Simulation summary

[HSE06 with spin–orbit coupling] CdPd3O4 (space group Pm-3n): undoped conductivity over relaxation time (300 K) = 0.0052 ×10¹⁸ per Ω m s, undoped conductivity over relaxation time (600 K) = 0.28 ×10¹⁸ per Ω m s, undoped conductivity over relaxation time (900 K) = 1.4 ×10¹⁸ per Ω m s